HSE06+D3(BJ) gives a neutral S vacancy (site 4 of 6) in HfSn4S6Se4 [P3m1] (45-atom cell, from the pure elements) (remark: doubtful: it includes the strain energy of another functional's geometry) an E_f of 1.90 eV.
r2SCAN+D4 gives a neutral nitrogen vacancy (site 4 of 5) in ordered In0.5Ga0.5N [Amm2, #38] (32-atom cell, from the pure elements) an E_f of 3.26 eV.
DFT (PBEsol) gives a neutral lattice vacancy (site 1 of 2) in Ru [R-3m, #166] (36-atom cell, from the pure elements) an E_f of 2.72 eV.
DFT (PBEsol) gives a neutral carbon-on-nickel antisite in AgNiCa2C [P4/mmm, #123] (30-atom cell, from the pure elements) an E_f of 0.76 eV.
r2SCAN meta-GGA predicts that a neutral rhenium-on-lithium antisite in LiNbO3-type ReLiO3 (40-atom cell, from the pure elements) (remark: doubtful) has an E_f of 4.33 eV.
SCAN+rVV10 gives a neutral carbon vacancy (site 2 of 4) in MoSi3C4 [P1, #1] (32-atom cell, from the pure elements) (remark: doubtful: it includes the strain energy of another functional's geometry) an E_f of 1.57 eV.
MACE-MPA-0 (machine-learned potential) predicts that a neutral native sulfur interstitial in Pd5ScS [P4/mmm, #123] (28-atom cell, from the pure elements) has an E_f of 1.19 eV.
PET-MAD-S 1.6 (machine-learned potential) gives a neutral zirconium vacancy in GaNi4Zr [F-43m, #216] (24-atom cell, from the pure elements) an E_f of 3.57 eV.
PET-OMat-S (machine-learned potential) predicts that a neutral hydrogen interstitial defect in Cu5Mg [R32, #155] (24-atom cell, Mg-rich) has an E_f of 0.27 eV.
MACE-MPA-0 (machine-learned potential) gives a neutral oxygen interstitial defect in TaKN2 [I-42d, #122] (32-atom cell, from the pure elements) an E_f of -0.57 eV.
r2SCAN meta-GGA predicts that a neutral manganese-on-rhodium antisite in Rh2MnZr [Fm-3m, #225] (32-atom cell, from the pure elements) has an E_f of 1.96 eV.
r2SCAN+SOC gives a neutral calcium-on-lanthanum antisite (site 1 of 2) in Ag5La4Ca [P4/mmm, #123] (40-atom cell, from the pure elements) (remark: doubtful: it includes the strain energy of another functional's geometry) an E_f of -0.03 eV.
DFT-LDA gives a neutral arsenic vacancy in Au3Na2KAs2 [R-3m, #166] (32-atom cell, from the pure elements) (remark: doubtful: it includes the strain energy of another functional's geometry) an E_f of 2.03 eV.
DFT (PBEsol) gives a neutral Cu vacancy in CuGeF6 [P-1] (32-atom cell, from the pure elements) an E_f of 4.38 eV.
PBEsol+D3(BJ) gives a neutral Br vacancy in Ga2Te2BrI [Cm] (36-atom cell, from the pure elements) (remark: doubtful: it includes the strain energy of another functional's geometry) an E_f of 3.09 eV.
r2SCAN meta-GGA predicts that a neutral tin-on-selenium antisite in Sn3TiS6Se2 [C2, #5] (24-atom cell, from the pure elements) has an E_f of 0.94 eV.